DFT results

beta-Ga2O3 (C2/m), Hf on Ga's site next to Mg on Ga's site, in its lowest form at each charge
functional: HSE06
remark: the supercell may bias an open shell's anisotropy; not checked against measurements
dE_f/dε_∥ ((001) biaxial strain, tension positive, charge state +1, E$_F$ = E$_{VBM}$): -182 meV/%
formation energy change per unit tensile strain under [100] uniaxial stress, q = +1, E$_F$ at the valence band maximum: -40 meV/%

alpha-aluminium oxide, (N$_{O}$–Ga$_{Al}$) defect complex, in its lowest form at each charge
functional: DD-r2SCAN
remark: the supercell may bias an open shell's anisotropy; not checked against measurements
rate of change of formation energy with (001) in-plane biaxial tensile strain at charge 0: -148 meV/%
lowest slope of formation energy vs. tensile strain among defect orientations, uniaxial stress along [100], charge 0: -79 meV/%
highest slope of formation energy vs. tensile strain among defect orientations, uniaxial stress along [100], charge 0: -34 meV/%

low quartz (silicon(IV) oxide), (N$_{O}$–N$_{O}$) defect complex, in its lowest form at each charge
functional: DD-r2SCAN
remark: the supercell may bias an open shell's anisotropy; depends on the cell's size; not checked against measurements
dE_f/dε_∥ ((001) biaxial strain, tension positive, charge state +1, E$_F$ = E$_{VBM}$): 162 meV/%
strain derivative of the defect formation energy for uniaxial stress along [100] (tensile strain positive), charge state +1, E$_F$ at the VBM, minimum over defect orientations: -1 meV/%
maximum strain derivative of the defect formation energy over orientations, uniaxial tension along [100], charge state +1, Fermi level at the VBM: 156 meV/%

rutile tin(IV) oxide, Fe$_{Sn}$ center, in its lowest form at each charge
functional: r2SCAN
remark: the supercell may bias an open shell's anisotropy; not checked against measurements
rate of change of formation energy with (001) in-plane biaxial tensile strain at charge 0: 25 meV/%
strain coefficient of the formation energy for uniaxial stress along [100], tension positive, charge state q = 0: 5 meV/%

monoclinic HfO2 (P21/c), F on O's site next to In on Hf's site, in its lowest form at each charge
functional: HSE06
remark: the supercell may bias an open shell's anisotropy; not checked against measurements
dE_f/dε_∥ ((001) biaxial strain, tension positive, charge state +1, E$_F$ = E$_{VBM}$): -39 meV/%
formation energy change per unit tensile strain under [100] uniaxial stress, q = +1, E$_F$ at the valence band maximum: -8 meV/%

cubic calcium difluoride, (O$_{F}$–O$_{F}$) defect complex, in its lowest form at each charge
functional: r2SCAN
remark: the supercell may bias an open shell's anisotropy; not checked against measurements
biaxial strain coefficient of the defect formation energy ((001) plane, tensile positive), lowest value over all orientations, charge state +2, Fermi energy at the valence-band edge: -124 meV/%
biaxial strain coefficient of the defect formation energy ((001) plane, tensile positive), highest value over all orientations, charge state +2, Fermi energy at the valence-band edge: -112 meV/%
strain derivative of the defect formation energy for uniaxial stress along [110] (tensile strain positive), charge state +2, E$_F$ at the VBM, minimum over defect orientations: -78 meV/%
maximum strain derivative of the defect formation energy over orientations, uniaxial tension along [110], charge state +2, Fermi level at the VBM: 12 meV/%

hafnium zirconate (#7), (Ti$_{Hf}$–F$_{O}$) defect complex, an ordered alloy, in its lowest form at each charge
functional: DD-r2SCAN
remark: the supercell may bias an open shell's anisotropy; not checked against measurements
rate of change of formation energy with (001) in-plane biaxial tensile strain at charge 0: 41 meV/%
strain coefficient of the formation energy for uniaxial stress along [100], tension positive, charge state q = 0: 15 meV/%